Calculated properties

| compound | space group | case | functional | result |
|---|---|---|---|---|
| tetragonal Ti3Mo5 | P4/mmm | (110)-plane biaxial strain: -2.4% | EAM (force field) | cell volume per atom 16 A^3/atom |
| orthorhombic RePd4Ag | Pmmm | - | BEEF-vdW | DOS within ~0.2 eV of EF 0.726 states/eV per atom |
| rock-salt ScN | Fm-3m | (001)-plane biaxial strain: -0.5% | TPSS | DOS within ~0.2 eV of EF 0.017 states/eV per atom |
| monoclinic TiGeO4 | C2/m | C2/m site ordering, fraction of unlike pairs = 25% | DFT (r2SCAN) | cell volume per atom 11 A^3/atom |